DFT results

monoclinic LiCuO2 [C2/m, no. 12], temperature: 300 by Boltzmann equation in PBEsol -> mean lattice thermal conductivity in PBEsol at 300 K 13.9 W/(m K)
trigonal Al2UO6 [P-31m, no. 162], temperature: 300 by Boltzmann equation in PBEsol -> mean lattice thermal conductivity in PBEsol at 300 K 20.8 W/(m K)